We ran PBE+D3(BJ) on LiMo3S6 in P-3m1 (at 3 GPa) and found that its lattice constant a is 3.178 Å, its unit-cell parameter c is 17.39 Å, its density is 5.319 g/cc, its mean NN distance is 2.407 Å, its smallest first-neighbour distance of molybdenum is 2.399 Å and its first-shell Mo bond distance (max.) is 2.442 Å.